Calculations on an H atom (of a hydroxyl; nearest O at 0.992 and 1.68 Å; its O has Zn at 2.04 Å (which has 4 O), In at 2.10 Å (4 O)) at interstitial H (charge -1; as a hydroxyl; nearest metals Zn at 2.6 Å, Ga at 2.7 Å, In at 2.7 Å, Zn at 2.8 Å and Ga at 2.8 Å) in amorphous InGaZnO4 with HSE06 on r2SCAN geometries (remark: such values missed their lab check, which had only other elements; a learned potential made the glass; metals trap two of the electrons, and in HSE06 such forms are almost never as stable as charge +1) yield a C_Q (e²qQ/h) of ²H of 0.210 MHz and an asymmetry η_Q of the quadrupole coupling tensor of 0.06.